DFT results

Hf6NiSb2 (hafnium nickel antimonide) [P-62m, #189], relaxed using the r2SCAN functional | LAK + Boltzmann transport with a constant mean free path (remark: the same calculation in r2SCAN missed its lab check; so anisotropic that a polycrystal's value can lie far from the mean) | normal Hall coefficient at 295 K (low field along a, negative for n-type conduction) -0.506 ×10⁻¹⁰ m³/C | low-field ordinary Hall coefficient RH at 295 K for B ∥ c 60.5 ×10⁻¹⁰ m³/C | ordinary ⟨RH⟩ (295 K, B → 0, orientation average) 19.8 ×10⁻¹⁰ m³/C
Nb5Sb4 (niobium antimonide) [I4/m, #87], relaxed using the r2SCAN functional | LAK + Boltzmann transport with a constant mean free path (remark: the same calculation in r2SCAN missed its lab check) | normal Hall coefficient at 295 K (low field along a, negative for n-type conduction) -1.49 ×10⁻¹⁰ m³/C | low-field ordinary Hall coefficient RH at 295 K for B ∥ c -14.3 ×10⁻¹⁰ m³/C | ordinary ⟨RH⟩ (295 K, B → 0, orientation average) -5.76 ×10⁻¹⁰ m³/C
MgZn2-type CsNa2, relaxed using the r2SCAN functional | LAK + Boltzmann transport with a constant mean free path (remark: the same calculation in r2SCAN missed its lab check) | normal Hall coefficient at 295 K (low field along a, negative for n-type conduction) -9.06 ×10⁻¹⁰ m³/C | low-field ordinary Hall coefficient RH at 295 K for B ∥ c 0.090 ×10⁻¹⁰ m³/C | ordinary ⟨RH⟩ (295 K, B → 0, orientation average) -6.01 ×10⁻¹⁰ m³/C
Nb7As4 (niobium arsenide) [C2/m, #12], r2SCAN-relaxed structure, b < c < a | r2SCAN + Boltzmann transport with a constant mean free path (remark: this method missed its lab check; a component's sign depends on the scattering that is assumed; the bands' parts of the mean Hall coefficient nearly cancel, so unequal scattering could change even its sign) | ordinary ⟨RH⟩ (295 K, B → 0, orientation average) -0.683 ×10⁻¹⁰ m³/C
antiperovskite Sc3TlC, relaxed using the r2SCAN functional | r2SCAN + spin-orbit coupling + Boltzmann transport with a constant relaxation time (remark: the same calculation in r2SCAN missed its lab check on Hall coefficients for a constant mean free path; its Fermi surface is small, so slight doping could change this greatly) | ordinary low-field Hall coefficient RH at 295 K (negative for electrons) -101 ×10⁻¹⁰ m³/C
YZn12 [I4/mmm], r2SCAN structure | HSE06 + Boltzmann transport with a constant mean free path (remark: the same calculation in r2SCAN missed its lab check; the mean Hall coefficient's sign depends on the scattering that is assumed) | normal Hall coefficient at 295 K (low field along a, negative for n-type conduction) -0.705 ×10⁻¹⁰ m³/C | low-field ordinary Hall coefficient RH at 295 K for B ∥ c 4.50 ×10⁻¹⁰ m³/C | ordinary ⟨RH⟩ (295 K, B → 0, orientation average) 1.03 ×10⁻¹⁰ m³/C
Mg-Pd compound Mg3Pd [P6_3/mmc, #194], relaxed using the r2SCAN functional | r2SCAN + spin-orbit coupling + Boltzmann transport with a constant relaxation time (remark: the same calculation in r2SCAN missed its lab check on Hall coefficients for a constant mean free path; a component's sign depends on the scattering that is assumed) | normal Hall coefficient at 295 K (low field along a, negative for n-type conduction) 0.102 ×10⁻¹⁰ m³/C | low-field ordinary Hall coefficient RH at 295 K for B ∥ c 1.20 ×10⁻¹⁰ m³/C | ordinary ⟨RH⟩ (295 K, B → 0, orientation average) 0.467 ×10⁻¹⁰ m³/C
Cu3Au-type ScPt3, relaxed using the r2SCAN functional | LAK + Boltzmann transport with a constant relaxation time (remark: the same calculation in r2SCAN missed its lab check on Hall coefficients for a constant mean free path) | ordinary low-field Hall coefficient RH at 295 K (negative for electrons) 2.15 ×10⁻¹⁰ m³/C